DFT results

SrCo3B2 [P6/mmm], neutral V_Sr defect, 36-atom cell by HISS => density of states within about 0.4 eV of the Fermi level 0.149 states/eV per atom
MnAu5Zn2 [Pbam], neutral V_Au defect (site 1 of 3), 32-atom cell by r2SCAN => density of states within about 0.4 eV of the Fermi level 0.322 states/eV per atom, spin polarisation near the Fermi level -11.54 %, net spin moment of the cell 17.3 μB, largest spin moment on one atom 4.304 μB
TiCoSn [Pnma], Pb substituting for Sn, 1 in 8 by r²SCAN+rVV10 => density of states within about 0.4 eV of the Fermi level 0.531 states/eV per atom
IrPdCuGa [F-43m], Sn_Ga defect, 1 in 8 by rev-vdW-DF2 => density of states within about 0.4 eV of the Fermi level 0.389 states/eV per atom
Ru6ZnSi5 [C2/m], neutral Zn_Ru defect (next to 6 Ru, 6 Si and 2 Zn), 24-atom cell by r²SCAN+SOC => density of states within about 0.4 eV of the Fermi level 0.239 states/eV per atom
NbW3CN3 [P-6m2], Sb_W defect, 1 in 9 by LDA => density of states within about 0.4 eV of the Fermi level 0.356 states/eV per atom
TiV3Pd8 [C2/m] by optPBE-vdW => density of states within about 0.4 eV of the Fermi level 0.848 states/eV per atom
Fe5Sn [P-3m1], neutral V_Fe defect (next to 11 Fe and 3 Sn), 36-atom cell by GAM => density of states within about 0.4 eV of the Fermi level 0.663 states/eV per atom, spin polarisation near the Fermi level -48.31 %, net spin moment of the cell 75.69 μB, largest spin moment on one atom 2.961 μB